PBEsol+DMFT gives Ga1 Rh1 Zr1 [No. 189] a max. long-lived d moment (PM state) of 0.059 Bohr magnetons, a maximum instantaneous local moment of a d shell of 1.230 Bohr magnetons and a mass enhancement factor of 1.034.
PBEsol+DMFT predicts that Fe1 Ni4 Pt4 [No. 139] (uniaxial [100] strain of -0.8%) has a max. long-lived d moment (PM state) of 2.740 Bohr magnetons and a maximum instantaneous local moment of a d shell of 2.925 Bohr magnetons.
PBEsol+DMFT predicts that Cr3 Cu2 S8 Ta1 [No. 166] (remark: not the ground state) has a max. long-lived d moment (PM state) of 3.090 Bohr magnetons and a maximum instantaneous local moment of a d shell of 3.324 Bohr magnetons.
PBEsol+DMFT predicts that Mn6ZnSnN2 [P4/mmm] (+3% uniaxial strain along [100], other dimensions held) has a max. long-lived d moment (PM state) of 3.285 Bohr magnetons and a maximum instantaneous local moment of a d shell of 3.500 Bohr magnetons.